1. InGaZnO₄ (amorphous, low density, 4.75 g/cm³), O atom (neighbours Ga at 1.84 Å (which has 4 O), In at 2.12 Å (5 O), In at 2.12 Å (5 O)), quenched sample no. 5, free of defects: r²SCAN (remark: not checked against measurements; a learned potential made the glass) initial-state oxygen 1s core-electron binding energy minus its mean value in the film without defects -0.02 eV